Simulation summary

DFT-PBEsol predicts that a sheet of Bi4Sb2Te9 (-0.5% biaxial strain in its plane) has an IP of 5.1 eV.
PBEsol+D3 gives Cd4TeSe3 in P-43m a Voigt–Reuss–Hill shear modulus of 13.73 GPa, an E_VRH of 38.16 GPa, an elastic stiffness coefficient c11 of 67.80 GPa, an elastic stiffness coefficient c12 of 52.90 GPa and an elastic stiffness coefficient c44 of 20.65 GPa.
r2SCAN+SOC predicts that a nanosheet of gallium monosulfide (+3.6% equibiaxial in-plane strain) has an electron affinity χ of 4.2 eV.
DFT-PBEsol predicts that O9Pb3Ti2Zr in #25 ((001)-plane biaxial strain: +1%) has a strain energy of 1.417 meV atom⁻¹ and a half-trace of the in-plane stress tensor (compression negative) of 1.748 GPa.
DFT-PBEsol predicts that Ag2H4Pd in #139 has a theoretical density of 7.622 g/cm³, a mean nearest-neighbor separation of 1.849 angstrom, a lattice parameter a of 5.062 angstrom, a lattice parameter c of 5.548 angstrom and an Ag-site bond length averaged over the 8 nearest neighbours of 2.267 angstrom.
DFT (LDA) gives ordered CdSe0.25Te0.75 in #6 a calculated direct gap Eg,dir of 0.287 eV.
DFT-HSE06 gives GeO6Si2 in #5 (uniaxial strain ε = -1.2% along [100]) a calculated electronic band gap of 6.5 eV.
MS2 gives C3Ta2W in #164 (remark: doubtful: it includes the strain energy of another functional's geometry) a ΔEf of -0.3 eV/atom.
DFT-PBE predicts that ordered Na0.5Li0.5NbO3 in #155 (remark: doubtful) has a me* of 0.59 m0.
DFT-PBE gives orthorhombic LaScO3 in Pnma (+2.4% biaxial strain in the (001) plane, other dimensions held) a strain energy of 15.12 meV atom⁻¹ and a half-trace of the in-plane stress tensor (compression negative) of 7.278 GPa.
mBJ predicts that Ge2N2O in #36 (+3% (001) biaxial strain, out-of-plane dimension fixed) has a me* of 0.33 m0.
DFT-PBEsol gives Co3FeMnNi3 in #166 ((0001)-plane biaxial strain: -0.75%) a net spin moment of 1.4 μB/atom.
DFT-PBE predicts that a nanosheet of CNb2O2 (+1% equibiaxial in-plane strain) has a calculated electronic band gap of 0.0 eV.
DFT-r2SCAN predicts that AgMo in #11 has a V/N of 16 Å³/atom.
r2SCAN0 predicts that Al6AsP3Sb2 in #6 (using the Ga6P3AsSb2 cell parameters) has a calculated electronic band gap of 2.2 eV.
AM05 gives FeSi-type RuSi in P213 a V/N of 13 Å³/atom.